We ran DD-RSH-CAM on substitutional B on the Se site (B_{Se}) in ordered ZnSe0.25S0.75 (P-43m) (an ordered alloy) (remark: a further charge may be stable) and found that its maximum stable charge state is 5 e and its lowest charge state that is stable is -2 e.
When a Ni interstitial defect (Ni_{i}) in ordered In0.25Al0.75P (P-43m) (an ordered alloy) is calculated with r2SCAN with HSE06 band edges (remark: a lower state may be missing; a charge may not be stable), the maximum stable charge state is 2 e.
We ran DD-RSH-CAM on Er on Ta's site in ferroelectric LiTaO3 (R3c) (remark: a further charge may be stable) and found that its maximum stable charge state is 4 e and its lowest charge state that is stable is -2 e.
When substitutional N on the Se site (N_{Se}) in ordered Mg0.5Zn0.5Se (P-4m2) (an ordered alloy) is calculated with r2SCAN+rVV10 with HSE06 band edges (remark: a further charge may be stable; this method missed its lab check), the maximum stable charge state is 0.00 e and the lowest charge state that is stable is -1 e.